DFT results

orthorhombic BiPd₅ (Cmme, #67) | r²SCAN | ρλ along the worst axis 18.1 ×10⁻¹⁶ Ω m²
FeRuPt6 (C2/m) | r²SCAN | ρλ along the worst axis 20.8 ×10⁻¹⁶ Ω m²
monoclinic Zn₂Ni₅La₅ (C2/m, #12) | r²SCAN | ρλ along the worst axis 38.5 ×10⁻¹⁶ Ω m²
monoclinic Ag₃GeI₂F₆ (C2/m, #12) | r²SCAN | ρλ along the worst axis 78.2 ×10⁻¹⁶ Ω m²